HSE predicts that BaSi₃O₇ in Ama2 has a calculated Eg^dir of 6.75 eV and a calculated band gap in the presence of spin-orbit coupling of 6.64 eV.
HSE predicts that Mg₆K₅CsF₁₈ in Cmcm has a calculated Eg^dir of 8.69 eV.
HSE predicts that SrAgAsO4 in Cmcm has a calculated Eg^dir of 4.13 eV, a density of 5.17 g/cm^3 and an energy relative to competing phases of 11 meV/atom.
HSE predicts that ordered CdTe₀.₅Se₀.₂₅S₀.₂₅ in I4̄ has a calculated Eg^dir of 1.55 eV and a calculated band gap in the presence of spin-orbit coupling of 1.37 eV.
HSE predicts that HgNa₈Te₄ in P4/mmm has a calculated Eg^dir of 1.71 eV.
HSE predicts that ZnAgAsO₄ in P6₃ has a calculated Eg^dir of 2.80 eV and a calculated band gap in the presence of spin-orbit coupling of 2.73 eV.
HSE predicts that SrC2O2N2 in R3c has a calculated Eg^dir of 5.58 eV, a calculated band gap in the presence of spin-orbit coupling of 5.56 eV, a density of 3.26 g/cm^3 and an energy relative to competing phases of -4 meV/atom.
HSE predicts that Ba2(SO4)2·H2O in P21 has a calculated Eg^dir of 7.81 eV.
HSE gives RaSi5PN9 in Pmn21 a calculated Eg^dir of 4.87 eV and a calculated band gap in the presence of spin-orbit coupling of 4.71 eV.
r2SCAN+D4 predicts that Al3RhS6 in Fdd2 has a calculated Eg^dir of 1.41 eV.
HSE gives ThSiS4 in I-42d a calculated Eg^dir of 3.19 eV and a calculated band gap in the presence of spin-orbit coupling of 3.09 eV.
HSE gives LaCu3Ti4O12 in Immm a calculated Eg^dir of 0.80 eV, a density of 5.71 g/cm^3 and an energy relative to competing phases of 55 meV/atom.